[PBEsol] NiPdBa2Sb2 in #187, +2.4% biaxial strain parallel to (0001): cell length a = 4.573 Å, cell parameter along the c axis = 9.578 Å, density ρ = 6.540 g/cc, mean NN distance = 2.947 Å, shortest Pd nearest-neighbour distance = 2.640 Å, longest Pd–neighbour distance in the first coordination sphere = 2.640 Å